Y4IrGe3 [Pmm2]
functional: DFT-r2SCAN
average volume of yttrium atoms by Bader partitioning: 16.5 Å3
average volume of iridium atoms by Bader partitioning: 31.3 Å3
average volume of germanium atoms by Bader partitioning: 27.7 Å3

CaNiAs2 [Cmcm]
functional: DFT-r2SCAN
magnitude of the Ni quadrupole coupling constant: 9.55 MHz
highest Ni NQR frequency: 4.84 MHz

VWCr14 [Cmmm]
functional: DFT-r2SCAN
E_form: 0.0 eV/atom

LaCo2Si4 [Pnma]
functional: DFT-r2SCAN
ρλ along the worst axis: 103 ×10⁻¹⁶ Ω m²